Calculated properties

Formula & Symmetry & Functional & Result & experiment \\
\hline
cubic ZrRh & Pm-3m & r²SCAN+rVV10 & D_calc 9.22 g cm⁻³; energy relative to the most stable decomposition products 70 meV per atom; cohesive energy of the solid 6.69 eV atom⁻¹; density of states at the Fermi level 0.92 per eV per atom & - \\
rhombohedral MgHgO2 & R-3m & r²SCAN+rVV10 & D_calc 8.12 g cm⁻³; energy relative to the most stable decomposition products 1 meV per atom; cohesive energy of the solid 3.80 eV atom⁻¹ & - \\
monoclinic CrIBr2 & C2/m & r²SCAN+rVV10 & D_calc 4.82 g cm⁻³; energy relative to the most stable decomposition products 3 meV per atom; cohesive energy of the solid 2.97 eV atom⁻¹ & - \\
SrLaSbTe & P4/mmm & r²SCAN+rVV10 & D_calc 5.53 g cm⁻³; energy relative to the most stable decomposition products 47 meV per atom; cohesive energy of the solid 4.60 eV atom⁻¹ & - \\
AgScSn2S6 & C2/m & PBEsol & D_calc 4.38 g cm⁻³ & - \\
orthorhombic MnNiP & Pnma & r²SCAN & D_calc 6.72 g cm⁻³; energy relative to the most stable decomposition products -60 meV per atom; cohesive energy of the solid 4.40 eV atom⁻¹; density of states at the Fermi level 0.42 per eV per atom & - \\
monoclinic Na3TaO4 & C2/c & r²SCAN+rVV10 & D_calc 5.52 g cm⁻³; energy relative to the most stable decomposition products -103 meV per atom; cohesive energy of the solid 5.44 eV atom⁻¹ & - \\
cubic P4O6 & I-43m & r²SCAN & D_calc 1.74 g cm⁻³; energy relative to the most stable decomposition products 198 meV per atom; cohesive energy of the solid 4.64 eV atom⁻¹ & P4O6 (P21/m): cohesive energy 4393.7 kJ/mol (298 K); P4O6 (monoclinic, P21/m): density 2.136 g/cm³ (293 K) \\